DFT results

formula & symmetry & method & share of the equilibrium shape on {001} [%] \\
\hline
Pd1 Ta1 & P4/nmm & r²SCAN & 18.5 \\
In2 P1 Sb1 & P$\bar{4}$m2 & r2SCAN+rVV10 & 0.0 \\
Ag3SnSe4 & I-42m & r2SCAN+rVV10 & 13.8 \\
In2 Sb1 Se1 & P4/mmm & r2SCAN+rVV10 & 13.9 \\
Ba1 Cu8 P4 & I4/m & r²SCAN & 0.8 \\
Ba1 Ga3 Sn1 & I4mm & r2SCAN+rVV10 & 0.8 \\
Bi2 La4 O1 & P4/nmm & r2SCAN+rVV10 & 29.8 \\
Nb1 Se4 & P4/mcc & r2SCAN+rVV10 & 0.0 \\
Sm2Au2Cd & P4/mbm & r2SCAN+rVV10 & 1.9 \\
YZn3Ga & I4mm & r2SCAN+rVV10 & 2.7 \\
In2BiAs & I-42d & r2SCAN+rVV10 & 2 \\
titanium diantimonide & I4/mcm & r²SCAN & 0.0 \\